Simulation summary

compound; system; method; remark; result
amorphous In-Ga-O with In:Ga = 1:1; In atom (bonded to 6 O at 2.10 to 2.34 Å), undefected host, quenched structure no. 7; HSE06 on r2SCAN geometries; "such values missed their lab check, which had only other elements; a learned potential made the glass; the sign means little, as η is near 1"; quadrupole coupling C_Q of ¹¹⁵In -159 MHz
amorphous In-Zn-O with In:Zn = 5:1; In atom (bonded to 5 O at 2.10 to 2.30 Å), undefected host, quenched structure no. 7; r²SCAN; "such values missed their lab check, which had only other elements; a learned potential made the glass"; "quadrupole coupling C_Q of ¹¹⁵In 181 MHz; field-gradient asymmetry η 0.48"
amorphous In-Zn oxide (In:Zn = 2:1); "In atom (bonded to 4 O; to 5 O without the defect; 2.83 Å from the defect) at an O vacancy (charge +2; the missing O was bonded to 2 In and 1 Zn; nearest metals In at 2.4 Å, Zn at 2.6 Å, In at 2.8 Å, In at 3.0 Å and In at 3.1 Å)"; r²SCAN; "such values missed their lab check, which had only other elements; a learned potential made the glass"; "quadrupole coupling C_Q of ¹¹⁵In -226 MHz; field-gradient asymmetry η 0.47"
amorphous In-Ga-O with In:Ga = 2:1; "In atom (bonded to 5 O; 3.49 Å from the defect) at an O vacancy holding one H (charge -1; as H on metal; the missing O was bonded to 2 In and 1 Ga; nearest metals Ga at 1.6 Å, In at 1.9 Å, In at 2.4 Å, In at 3.1 Å and Ga at 3.1 Å)"; HSE06 on r2SCAN geometries; "such values missed their lab check, which had only other elements; a learned potential made the glass; metals trap two of the electrons, and in HSE06 such forms are almost never as stable as charge +1"; quadrupole coupling C_Q of ¹¹⁵In 233 MHz
amorphous multicomponent oxide with In, Ga and Zn cations in a mole ratio of 3:1:1; "In atom (bonded to 4 O and 1 H; to 5 O without the defect; 1.86 Å from the defect) at interstitial H (charge -1; as H on metal; nearest metals In at 1.8 Å, In at 1.9 Å, In at 3.1 Å, In at 3.3 Å and Ga at 3.4 Å)"; r²SCAN; "such values missed their lab check, which had only other elements; a learned potential made the glass; usually not the lowest form at this charge"; "quadrupole coupling C_Q of ¹¹⁵In -207 MHz; field-gradient asymmetry η 0.31"
amorphous In2O3; In atom (bonded to 5 O at 2.07 to 2.24 Å), defect-free, quenched sample 7; r²SCAN; "such values missed their lab check, which had only other elements; a learned potential made the glass"; "quadrupole coupling C_Q of ¹¹⁵In 191 MHz; field-gradient asymmetry η 0.30"
amorphous In-Ga-Zn oxide (In:Ga:Zn = 2:3:1); "In atom (with a share of the trapped electrons; neighbours O at 2.17, 2.27, 2.27 and 2.40 Å; H at 1.91 Å; nearest metal Ga at 2.82 Å; 1.77 Å from the defect) at an O vacancy holding one H (charge -1; as H on metal; the missing O was bonded to 1 In, 1 Ga and 1 Zn; nearest metals In at 1.8 Å, Zn at 2.1 Å, Ga at 2.3 Å, In at 3.2 Å and In at 3.3 Å)"; LAK on r2SCAN geometries; "such values missed their lab check, which had only other elements; a learned potential made the glass; it may ionize in a larger cell; metals trap two of the electrons, and in HSE06 such forms are almost never as stable as charge +1; includes a lasting rearrangement of the glass"; "quadrupole coupling C_Q of ¹¹⁵In 282 MHz; field-gradient asymmetry η 0.34"
amorphous multicomponent oxide with In, Ga and Zn cations in a mole ratio of 4:1:1; "In atom (bonded to 5 O; 3.97 Å from the defect) at an O vacancy (charge 0; the missing O was bonded to 3 In and 2 Zn; nearest metals In at 1.5 Å, In at 2.3 Å, In at 2.4 Å, Zn at 2.4 Å and Zn at 2.5 Å)"; HSE06 on r2SCAN geometries; "such values missed their lab check, which had only other elements; a learned potential made the glass"; quadrupole coupling C_Q of ¹¹⁵In -167 MHz
amorphous multicomponent oxide with In, Ga and Zn cations in a mole ratio of 2:1:2; "In atom (bonded to 5 O; 2.85 Å from the defect) at interstitial H (charge -1; as a hydroxyl; nearest metals Zn at 2.6 Å, In at 2.6 Å, In at 2.9 Å, In at 2.9 Å and In at 3.0 Å)"; r²SCAN; "such values missed their lab check, which had only other elements; a learned potential made the glass; it may ionize in a larger cell; metals trap two of the electrons, and in HSE06 such forms are almost never as stable as charge +1"; "quadrupole coupling C_Q of ¹¹⁵In 187 MHz; field-gradient asymmetry η 0.42"
amorphous multicomponent oxide with In, Ga and Zn cations in a mole ratio of 10:1:1; "In atom (bonded to 5 O; 3.45 Å from the defect) at interstitial H (charge -1; as a hydroxyl; nearest metals In at 2.6 Å, In at 2.6 Å, In at 2.7 Å, In at 2.8 Å and In at 3.1 Å)"; r²SCAN; "such values missed their lab check, which had only other elements; a learned potential made the glass; it may ionize in a larger cell; metals trap two of the electrons, and in HSE06 such forms are almost never as stable as charge +1"; "quadrupole coupling C_Q of ¹¹⁵In 247 MHz; field-gradient asymmetry η 0.81"
amorphous multicomponent oxide with In, Ga and Zn cations in a mole ratio of 2:1:3; "In atom (bonded to 6 O; 3.98 Å from the defect) at an O vacancy (charge +2; the missing O was bonded to 3 In and 1 Ga; nearest metals In at 2.2 Å, In at 2.3 Å, In at 2.5 Å, Ga at 2.6 Å and Ga at 3.1 Å)"; r²SCAN; "such values missed their lab check, which had only other elements; a learned potential made the glass"; "quadrupole coupling C_Q of ¹¹⁵In 198 MHz; field-gradient asymmetry η 0.39"
amorphous In-Ga-O with In:Ga = 1:2; "In atom (bonded to 6 O; 3.95 Å from the defect) at an O vacancy holding two H (charge 0; as two H on metals; the missing O was bonded to 3 Ga; nearest metals Ga at 1.9 Å, Ga at 2.3 Å, Ga at 2.4 Å, Ga at 2.9 Å and Ga at 3.0 Å)"; LAK on r2SCAN geometries; "such values missed their lab check, which had only other elements; a learned potential made the glass"; quadrupole coupling C_Q of ¹¹⁵In 155 MHz